DFT results

Compound	Symmetry	System	Functional	Remark	Result
Ta3N5	Cmcm	Al on Ta's site, on the 8f site with 6 N neighbours at a mean 2.09 Å	DD-RSH-CAM	-	highest stable charge 2 e; lowest stable charge -2 e
γ-indium monoselenide	-	silicon interstitial (Si_{i})	r²SCAN+rVV10 with HSE06 band edges	a lower state may be missing	highest stable charge 2 e; lowest stable charge 0.00 e
vanadium on Mo's site in free-standing monolayer MoS2 (2H) under 4% biaxial tension	-	-	dielectric-dependent range-separated hybrid r²SCAN	a charge is only barely stable	highest stable charge 1 e; lowest stable charge -1 e
tetragonal perovskite BTO	-	cobalt dopant on a barium site (CoBa)	HSE06	the perfect host is probably unstable at 0 K; a charge may not be stable; the carriers may be the host's own; this method missed its lab check	highest stable charge 3 e
GeSi3	P-4m2	Fe on Ge's site, an ordered alloy	r²SCAN with HSE06 band edges	a further charge may be stable; this method missed its lab check	highest stable charge 0.00 e; lowest stable charge -1 e
hexagonal lanthana	-	hydrogen interstitial (H_{i})	r²SCAN with HSE06 band edges	a lower state may be missing; a charge may not be stable; a further charge may be stable	highest stable charge 1 e; lowest stable charge -1 e
rutile stannic oxide	-	chlorine dopant on an oxygen site (ClO)	r²SCAN with HSE06 band edges	a further charge may be stable; this method missed its lab check	highest stable charge 1 e; lowest stable charge 0.00 e
beta-gallium(III) oxide	-	hydrogen interstitial (H_{i})	r²SCAN with HSE06 band edges	a lower state may be missing	highest stable charge 1 e; lowest stable charge 0.00 e
trigonal LN	-	tantalum dopant on a niobium site (TaNb)	r²SCAN with HSE06 band edges	the carriers may be the host's own; a charge may not be stable; a further charge may be stable	highest stable charge 4 e
ordered Ga0.125Al0.875N	Cm	zirconium dopant on a gallium site (ZrGa), ordered alloy	DD-RSH-CAM	a lower state may be missing; a further charge may be stable; this method missed its lab check	highest stable charge 1 e; lowest stable charge -1 e
wurtzite indium(III) nitride	P6_3mc	boron interstitial (B_{i})	HSE06	a lower state may be missing; this method missed its lab check	highest stable charge 3 e; lowest stable charge 0.00 e
YAG (Y3Al5O12)	Ia-3d	As on O's site	r²SCAN with HSE06 band edges	a further charge may be stable; this method missed its lab check	highest stable charge 5 e; lowest stable charge -1 e
ordered Hf0.5Zr0.5O2	Cmmm	erbium dopant on a zirconium site (ErZr)	HSE06	a lower state may be missing; a further charge may be stable; not checked against measurements	highest stable charge 1 e; lowest stable charge -1 e
zinc-blende indium(III) phosphide	-	nickel interstitial (Ni_{i})	r²SCAN+rVV10 with HSE06 band edges	a lower state may be missing	highest stable charge 1 e; lowest stable charge 0.00 e
HfO2	Pca21	As on Hf's site	r²SCAN with HSE06 band edges	this method missed its lab check	highest stable charge 1 e; lowest stable charge -1 e
trigonal tellurium	P3_121	substitutional nitrogen atom (NTe)	r²SCAN+rVV10 with HSE06 band edges	this method missed its lab check	highest stable charge 0.00 e; lowest stable charge -1 e